First-principles data

orthorhombic ScSbO4 [Cmmm, no. 65]; r²SCAN; bulk over shear modulus 1.92; longitudinal sound speed 7.78 km/s; transverse sound speed 4.31 km/s; mean sound speed 4.80 km/s; Debye temperature 627 K; minimum lattice thermal conductivity 1.8 W/(m K)
tetragonal LuAgRb2F6 [I4/m, no. 87]; r²SCAN; bulk over shear modulus 6.35; longitudinal sound speed 3.24 km/s; transverse sound speed 1.17 km/s; mean sound speed 1.33 km/s; Debye temperature 150 K; minimum lattice thermal conductivity 0.45 W/(m K)